Simulation summary

| crystal | space group | case | functional | result |
|---|---|---|---|---|
| CdHgZn2Se4 | P3m1 | - | HSE06@PBE | calculated smallest direct gap 0.877 eV |
| Ga2InSb3 | I-4m2 | +2.4% equibiaxial strain in (100), other strain components zero | r2SCAN meta-GGA | mean distance to the nearest neighbour 2.734 Å; shortest distance from Ga to its first shell of neighbours 2.707 Å; longest distance from Ga to its first shell of neighbours 2.734 Å |
| PtSi4Ti3 | Pm | uniaxially strained by -4.5% along [001] | MACE-MPA-0 (machine-learned potential) | energy relative to the unstrained cell 6.512 meV/atom; uniaxial stress, positive in tension -3.276 GPa |
| AlBN2 | P-6m2 | - | rev-vdW-DF2 | calculated smallest direct gap 1.824 eV |